DD-r2SCAN + one-dimensional multiphonon theory with HSE06 coupling gives the Cu<sub>Ge</sub> defect in diamond-cubic germanium (No. 227) (net spin 2 μB at charge -1 and 1 μB at charge -2) (remark: the spin is unsure; depends on the cell's size; from an extrapolated curve; other routes probably dominate; such values missed their lab check badly, and real capture can be far faster) a direct multiphonon capture cross-section at 300 K (electron capture at charge -1) of 4.6e-21 cm². PBEsol on HSE06 geometries gives the (Pt<sub>Si</sub>–F<sub>i</sub>) defect complex in silicon-I (charge 0, spin 1/2, about Cs symmetry, nucleus: Si with 3 Si at 2.34 to 2.36 Å and 1 Pt at 2.35 Å, 2.35 Å from the atom with the most spin, mean of 2 alike) (remark: not a gapped ground state in this method; sensitive to the k-mesh) a net spin on the atom (in its Voronoi cell) of 0.095 electrons. r2SCAN meta-GGA gives a Zn atom (bonded to 3 O; to 4 O without the defect; 2.97 Å from the defect) at an O vacancy holding one H (charge -1; as H on metal; the missing O was bonded to 1 In, 1 Ga and 1 Zn; nearest metals Zn at 1.8 Å, In at 2.4 Å, Ga at 2.8 Å, In at 2.9 Å and Zn at 3.0 Å) in amorphous InGaZnO<sub>4</sub> with a low mass density of 5.53 g cm⁻³ (remark: not checked against measurements; a learned potential made the glass; metals trap two of the electrons, and in HSE06 such forms are almost never as stable as charge +1; includes a lasting rearrangement of the glass; without the cell's charged background, about 0.2 eV higher per unit of positive charge; with the core hole its sign may differ) an initial-state Zn 1s binding-energy shift (relative to its element's mean in the defect-free film) of 0.26 eV and an initial-state Zn 1s binding-energy shift (relative to the same atom without the defect) of 0.13 eV. r2SCAN+rVV10 gives the reaction N-H* + Mo(NtBu)2(NMe2)2 → N-Mo(NtBu)2(NMe2)* + HNMe2 (Mo(NtBu)2(NMe2)2 = bis(tert-butylimido)bis(dimethylamido)molybdenum) at a full inhibitor layer of acetylacetone (enol) (bound by Hacac + NH2* → C5H7O2* + NH3; 3.4 per nm²), less one molecule per cell, on a-Si<sub>3</sub>N<sub>4</sub> with 4.3 NH<sub>2</sub>/nm² and 4.3 NH/nm² (1.16 nm² cell) (remark: not checked against measurements; its edge-sharing tetrahedra may be unusually reactive; one patch of a glass that a learned potential made; the slab has a lower form) a reaction energy (from the separated reactants to the adsorbed products) of 1.81 eV and a reaction energy (from the separated reactants to the separated products) of 1.42 eV.